Calculated properties

Task: estimate the r²SCAN on r²SCAN+rVV10 geometries result for a surface O atom (bonded to 2 Ga, and to Al of the adsorbate; 0.4 Å below the adsorbate-free surface's top heavy atom) beside intact adsorbed AlMe2Cl on clean amorphous InGaZnO4 (0.86 nm⁻² coverage) (remark: one small patch, and a learned potential made the glass; at best metastable, as a reacted form is lower).
Answer: ground-state q_Bader(O) -1.39 e and final-state Bader charge of O, including the core-hole charge -0.84 e

Task: estimate the DFT (r2SCAN) result for interstitial H in amorphous In-Ga-Zn oxide (In:Ga:Zn = 3:1:2) (charge +1, as a hydroxyl whose O is bonded to Zn at 2.01 Å, In at 2.14 Å, In at 2.21 Å, with the next O 1.46 Å from H) (remark: a learned potential made the glass; this method's wavenumbers just missed their lab check).
Answer: O-H stretching mode frequency (harmonic) 2367 cm⁻¹, length of the O–H bond 1.036 Å and QB(H) 0.64 e

Q: What does HSE06 ΔSCF on r²SCAN+rVV10 geometries give for a C atom (in C5H8O2; bonded to 2 C and O) of reacted acetylacetone (enol) (turned into C6H11O2 (with CH3 from the slab, on Si)) on α-cristobalite SiO2(101) with a surface Si–CH3 density of 4.9 nm⁻² (0.61 nm⁻² coverage) (remark: its lab check passed, but had no case like this; other products may be lower)?
A: The carbon 1s ionisation energy referred to the adsorbate-free surface's vacuum level after calibration against a single measured line is 291.14 eV.

Task: estimate the HSE06 on r²SCAN geometries result for heavily P-doped 4H-SiC (P6_3mc) with 6.25% substitution on the Si sublattice (3.0×10²¹ cm⁻³) (periodic supercell, dopant charge state q = 0, k site next to 4 C, undoped r2SCAN cell parameters, site point group 3m, SOC not included) (remark: this method missed its lab check; another form is close in energy, and other methods may prefer it).
Answer: conductivity effective mass along c (pristine host, rigid-band model, same electron density) 1.37 m0 and optical effective mass perpendicular to the c axis (undoped host, rigid bands, same electron concentration) 0.377 m0

Q: What does rev-vdW-DF2 give for the band of the N-H stretch of hydrogen-bonded NH bonded to three Al (one mode per cell) at the reacting site after the step N-H* + Hf(NEtMe)4 → N-Hf(NEtMe)3* + HNEtMe on NH2/H-terminated AlN(10-10) (one NH2 on each surface Al, one H on each surface N) (lateral cell size 0.9 nm²) (remark: the product may have lower forms)?
A: The bond length averaged over the stretching bonds is 1.046 Å.

Task: estimate the PBE0-D3(BJ)//ωB97X-D3(BJ) result for the gas-phase dissociation SiH2(NHtBu)2 → SiH2(NHtBu) + NHtBu (remark: not checked against measurements).
Answer: bond strength (BDE, 0 K) 4.08 eV

Q: What does hybrid DFT (HSE06) give for As incorporated on the N sublattice (As_{N}) in beta-Si3N4 (at the 6h position with 3 Si nearest neighbours, average bond length 1.74 Å) (remark: this charge state isn't settled)?
A: The nearest-neighbor As-Si distance (charge state +2) is 2.30 Å, the off-center displacement of As (charge state +2) is 1.24 Å, the nearest-neighbor As-Si distance (charge state 0) is 2.16 Å, the off-center displacement of As (charge state 0) is 0.93 Å, the nearest-neighbor As-Si distance (charge state -2) is 2.21 Å and the off-center displacement of As (charge state -2) is 0.95 Å.

Q: What does binary-encounter-Bethe (BEB) theory on Hartree-Fock orbitals with an ωB97M-V threshold give for gaseous C6HF5 (name: pentafluorobenzene) (remark: not checked against measurements)?
A: The electron-impact TICS at 70 eV is 12.5 Å², the electron-impact TICS at 100 eV is 13.3 Å², the electron-impact TICS at 200 eV is 11.9 Å², the electron-impact TICS at 500 eV is 7.74 Å² and the electron-impact TICS at 1000 eV is 4.89 Å².

Q: What does rev-vdW-DF2 give for an ordered monolayer of the carboxylic acid C9H18O2 (R-COOH → RCOO* + ½ H2, R = octyl) on adsorbate-free Co(0001) surface (molecular coverage 3.81 nm⁻², 1 per periodic cell) (remark: not checked against measurements; uncertain by about 0.2 μB)?
A: The change in the ferromagnetic slab's spin magnetic moment on monolayer formation is -0.1 μB per molecule.

Task: estimate the HISS result for Pt incorporated on the Hf sublattice (Pt_{Hf}) in ordered Hf0.5Zr0.5O2 (#7) (net magnetization 1 μB (q = -5), 0 μB (q = -6)) (remark: it has rearranged away from the named sites; one charge is never the lowest (negative U); an unsure charge correction; such values missed their lab check).
Answer: Eem for electron capture at q = -5 (vertical, if radiative) 0.38 eV and E_opt (vertical), electron photoionization to the conduction band from charge -6 2.61 eV

Task: estimate the HSE06 on r²SCAN geometries result for an O atom (bonded to 3 Ga; 3.88 Å from the defect) at an O vacancy (charge +2; the missing O was bonded to 1 In and 2 Ga; nearest metals Ga at 2.4 Å, In at 2.5 Å, Ga at 2.9 Å, Ga at 2.9 Å and Ga at 3.3 Å) in amorphous multicomponent oxide with In, Ga and Zn cations in a mole ratio of 1:4:1 (remark: such values missed their lab check; a learned potential made the glass).
Answer: nuclear quadrupole coupling constant C_Q of ¹⁷O 5.28 MHz

Task: estimate the ωB97M-V//ωB97X-D3(BJ) result for the gas-phase dissociation GaMe2(NH3)⁻ (in loosely held pieces) → GaMe(NH3) + CH3⁻ (remark: not checked against measurements).
Answer: ΔE of dissociation at 0 K 2.22 eV

Q: What does r²SCAN with semicore states give for an In atom (bonded to 6 O at 2.12 to 2.45 Å) in amorphous multicomponent oxide with In, Ga and Zn cations in a mole ratio of 3:1:1 (defect-free, melt-quenched sample 2) (remark: such values missed their lab check, which had only other elements; a learned potential made the glass; the sign means little, as η is near 1)?
A: The ¹¹⁵In nuclear quadrupole coupling constant (C_Q) is -199 MHz.

Task: estimate the r²SCAN+rVV10 result for a free-standing (001)-oriented anatase TiO2 film (I41/amd, 6 cation layers thick) (in-plane lattice constants optimized, areas taken before relaxation, unpassivated) (remark: the same calculation in HSE06 missed its lab check; the k-mesh can miss a band edge).
Answer: depth of the bulk valence band maximum below the average of the two surface vacuum levels 7.48 eV

Task: estimate the DD-r²SCAN result for interstitial H in HfO2 (Pca21) (net spin 1 μB at charge 0 and 0 μB at charge -1, in a metastable form at charge 0) (remark: one charge is never the lowest (negative U); such values missed their lab check).
Answer: emission FWHM at 0 K for electron capture in charge state 0 0.68 eV and luminescence band width at 0 K for capture of a hole by the defect with charge -1 0.55 eV

Q: What does transition-state theory with Eckart tunneling on PBE0-D3(BJ)//ωB97X-D3(BJ) give for the gas-phase ligand exchange Ru(CH3)Cp(CO)2 + SiH2Cl2 → RuCpCl(CO)2 + SiH2ClCH3 (remark: not checked against measurements; part of the path wasn't followed, so the barrier may be higher)?
A: The log₁₀ of the second-order rate constant (cm³ molecule⁻¹ s⁻¹) in the infinite-pressure limit at 100 °C is -33.8, the log₁₀ of the second-order rate constant (cm³ molecule⁻¹ s⁻¹) in the infinite-pressure limit at 200 °C is -29.8, the log₁₀ of the second-order rate constant (cm³ molecule⁻¹ s⁻¹) in the infinite-pressure limit at 300 °C is -27.2 and the log₁₀ of the second-order rate constant (cm³ molecule⁻¹ s⁻¹) in the infinite-pressure limit at 400 °C is -25.4.

Task: estimate the r²SCAN+rVV10 result for wurtzite-type GaN with gadolinium substituted on 8.33% of the cation sites (zero external stress, random alloy modelled by one Ga44Gd4N48 SQS) (remark: not checked against measurements).
Answer: piezoelectrically stiffened longitudinal sound velocity along the c axis 7.36 km/s

Q: What does ωB97M-V/SMD//B3LYP-D4 give for the aqueous reaction of water with the SiO2 model cluster Si(OH)3-OSi(OH)3 that breaks the Si–O bond (extra explicit H2O: 4, medium: pure water, mechanism: associative) (remark: this method missed its lab check)?
A: The Gibbs energy of activation at 25 °C taken as the largest increase from the reactants or any preceding minimum is 78.0 kJ mol⁻¹ and the log10 of the reaction rate per bond in 1/s from the Eyring equation for pure water at 25 °C is -0.9.

Task: estimate the r²SCAN+rVV10//rev-vdW-DF2 result for the reaction cyclo[CH(SiH3)CHCHCHCH]* → (Cp)* + SiH3* on Si-terminated MnP-type RhSi(011) (axes b < a < c) (remark: the same calculation in rev-vdW-DF2 missed its lab check; it probably has a faster way to split; only an estimate, as no saddle converged).
Answer: transition-state energy referenced to the vapour-phase reactant -1.67 eV

Q: What does DFT (r2SCAN) give for an intrinsic stacking fault parallel to (111) in randomly alloyed cubic (zinc-blende) GaAs0.917Bi0.083 (segregation-free)?
A: The fault-normal dilatation is 0.033 Å.

Task: estimate the ωB97M-V/SMD//B3LYP-D4 result for the aqueous cleavage of the Zn-O bond of Zn(OH)(H2O)2-OZn(OH)(H2O)2 (a cluster model of an oxide of In, Ga, Zn or Sn, such as IGZO or ITO) by HF with H3O⁺ (3 extra explicit H2O, [preassociated etchant] = 1 M, via initial coordination of the entering group to the metal) (remark: this method missed its lab check; the metal has fewer neighbors than in many solids, so may react far more easily than its film; the metal may hold too few waters; ωB97M-V's barriers on metals are below measured ones; forms with a further bridge, which can be much lower, were left out).
Answer: electronic part (gas phase) of the Gibbs activation barrier at 25 °C -6.8 kJ mol⁻¹, implicit solvation term in ΔG‡ (25 °C) 32.6 kJ mol⁻¹, zero-point vibrational energy (ZPVE) contribution to the Gibbs energy of activation at 25 °C -0.4 kJ mol⁻¹, finite-temperature enthalpy correction to the Gibbs free energy barrier (without ZPVE) at 25 °C -1.3 kJ mol⁻¹ and contribution of the entropy of activation to ΔG‡ at 25 °C (−TΔS‡) 2.9 kJ mol⁻¹

Task: estimate the CCSD(T)//ωB97X-D3(BJ) result for the gas-phase dissociative electron attachment e⁻ + WF5 → WF4⁻ + F (remark: not checked against measurements).
Answer: thermodynamic threshold (T = 0 K) 2.49 eV

Task: estimate the harmonic transition-state theory on RPBE//rev-vdW-DF2 result for the decomposition of adsorbed Mo(NH2)(HF) to adsorbed Mo(NH2) and HF over the Mo/N-terminated (001) surface of β-Mo2N (remark: only an estimate, as no saddle converged).
Answer: 200 °C forward rate constant, log10(k/s⁻¹) 10.0, 300 °C forward rate constant, log10(k/s⁻¹) 10.6, 400 °C forward rate constant, log10(k/s⁻¹) 11.0 and log10 of the reverse rate coefficient in s⁻¹ per surface site at 300 °C, for unit coverages of the reacting species 13.1

Q: What does r²SCAN+rVV10 give for the reaction MoO2Cl2 → MoOCl2* + O* (dissociative adsorption) on clean (111) surface of Ir (1.02 nm² slab cell) (remark: this method missed its lab check on barriers; a lower path may exist)?
A: The Ea from the adsorbed state is 0.22 eV, the transition-state energy relative to the separated reactants is -1.31 eV, the Ea,rev is 0.23 eV and the overall energy barrier (largest rise from any state to a later one) is 0.22 eV.